DFT results

Q: What does r2SCAN+rVV10 give for BiRhSr (space group Pnma)?
A: The L* (CIELAB colour) is 64, the color coordinate a* is 8, the color parameter b* is -1 and the chroma C* is 8.